Calculated properties

[LDA] W₄S₂Te₃Se₃ (Pm): calculated lowest direct band-gap energy E_dir = 1.018 eV
[r2SCAN+D3(BJ)] tetragonal CHN, at 2 GPa: calculated lowest direct band-gap energy E_dir = 6.522 eV
[PBEsol] Hg2TeS (P1), +1.2% uniaxial strain along [100]: calculated lowest direct band-gap energy E_dir = 0.735 eV
[HSE06+D3(BJ)] As₂S₂Se (R3m), on the lattice of Sb2S2Se: calculated lowest direct band-gap energy E_dir = 1.123 eV, reciprocal of the direction-averaged inverse hole effective mass = 0.800 m₀
[DSH] GaAl₄P₂As₃ (I4̄m2): calculated lowest direct band-gap energy E_dir = 2.494 eV
[HISS] C12H24N2S2 (P-1): calculated lowest direct band-gap energy E_dir = 3.489 eV
[r2SCAN0] Na₂BrI (P4/mmm): calculated lowest direct band-gap energy E_dir = 6.076 eV
[HSE06] Rb₃CoH₆ (Fm3̄m), at 3 GPa: calculated lowest direct band-gap energy E_dir = 4.431 eV, median optical excitation energy = 9.814 eV
[evGW@r2SCAN] AlHfTaO₆ (P4₂nm), on the lattice of AlGeTaO6: calculated lowest direct band-gap energy E_dir = 5.323 eV
[SCAN+rVV10] Be₂Si₂P₃Bi (C2): calculated lowest direct band-gap energy E_dir = 0.858 eV
[evGW0@PBEsol] PdTeO₃ (P2₁/m), -1% biaxial strain in the (001) plane: calculated lowest direct band-gap energy E_dir = 1.792 eV, median optical excitation energy = 6.371 eV
[HSE06+D3(BJ)] SbNSe (P21/c), +2% biaxial strain in the (001) plane, other dimensions held: calculated lowest direct band-gap energy E_dir = 1.844 eV
[r2SCAN0] Cu₂CdSiSe₃Te (Cm), at 0.5 GPa: calculated lowest direct band-gap energy E_dir = 2.279 eV
[HSE06+D3(BJ)] TiPt2Se3Te3 (P31m): calculated lowest direct band-gap energy E_dir = 0.464 eV
[sX-LDA] Ga2Al3AsSb4 (Cm): calculated lowest direct band-gap energy E_dir = 0.801 eV
[PBE0] Ba₂Al₂O₅ (P4/mmm), at 5 GPa: calculated lowest direct band-gap energy E_dir = 3.386 eV
[TASK] Li₆PO₅Br (F4̄3m), +1.5% biaxial strain in the (001) plane, other dimensions held: calculated lowest direct band-gap energy E_dir = 8.049 eV
[DD-r2SCANH] CH₃GeNO (Pnma), at 4 GPa: calculated lowest direct band-gap energy E_dir = 8.347 eV
[GW (G0W0 from r2SCAN)] Rb₂KAg₃Sb₂ (R3̄m), +2% biaxial strain in the (10-10) plane: calculated lowest direct band-gap energy E_dir = 2.058 eV
[r2SCAN+D3(BJ)] C₁₂H₁₆CdN₂O₈ (C2/m), at 6 GPa: calculated lowest direct band-gap energy E_dir = 3.422 eV
[LC-ωPBE] PbCd₂SeTe₂ (P3m1), at 2 GPa: calculated lowest direct band-gap energy E_dir = 5.396 eV
[HSE06+D3] KSbI4 (C2/m), +1.5% biaxial strain in the (100) plane, other dimensions held: calculated lowest direct band-gap energy E_dir = 2.193 eV, strain energy E_s = 1.451 meV/atom, ⟨σ_∥⟩ (tension positive) = 0.361 GPa
[optB88-vdW] Cs2RbTl3I6 (C2/m), -3.6% biaxial strain in the (001) plane: calculated lowest direct band-gap energy E_dir = 3.160 eV
[GW (G0W0 from r2SCAN)] C14H24Pb2 (C2/m): calculated lowest direct band-gap energy E_dir = 6.854 eV
[MN12-L] Al₃BN₄ (P6̄m2): calculated lowest direct band-gap energy E_dir = 3.211 eV
[HSE06+D3] As2SSe2 (R-3m), +2.4% uniaxial strain along [11-20]: calculated lowest direct band-gap energy E_dir = 0.840 eV, reciprocal of the direction-averaged inverse hole effective mass = 0.382 m₀, strain energy E_s = 4.329 meV/atom, uniaxial stress (+ tensile, − compressive) = 2.655 GPa
[HSE06] Cd₃HgTe₄ (R3m): calculated lowest direct band-gap energy E_dir = 0.937 eV; vs measured: Cd0.75Hg0.25Te (alloy, F-43m): optical gap 1.15 eV (film, electrodeposited as x = 0.72, annealed at 300 C with Hg loss, optical absorption)
[HSE06+D3] C₂H₇N₃O₂ (P1̄): calculated lowest direct band-gap energy E_dir = 5.226 eV, reciprocal of the direction-averaged inverse hole effective mass = 3.560 m₀
[HSE06+D3] PN₂Cl₅ (P1), at 1.5 GPa: calculated lowest direct band-gap energy E_dir = 4.509 eV, reciprocal of the direction-averaged inverse hole effective mass = 3.438 m₀
[LDA] H4GeNCl3 (R3), on the lattice of H4SnNCl3: calculated lowest direct band-gap energy E_dir = 2.732 eV
[DD-RSH-CAM] orthorhombic Sb2Se3 (Pnma): calculated lowest direct band-gap energy E_dir = 1.370 eV; vs measured: smallest direct gap 1.17 eV (orthorhombic, 298 K)
[DD-RSH-CAM] Al₂O₃ (Pnma): calculated lowest direct band-gap energy E_dir = 7.999 eV; vs measured: Al2O3 (hR10, R-3c): band gap 8.7 eV (ceramic, >99% purity)